Computed values

[GGA-PBEsol] ZrNb2VN4 in Pmm2, no. 25: density of states within about 0.4 eV of the Fermi level = 0.408 states/eV per atom, shear modulus (Hill average) = 177.5 GPa, Young's modulus (Hill average) = 447.6 GPa, Poisson's ratio (Hill average) = 0.261
[vdW-DF-cx] C11b Cr2Al in I4/mmm, no. 139: density of states within about 0.4 eV of the Fermi level = 0.776 states/eV per atom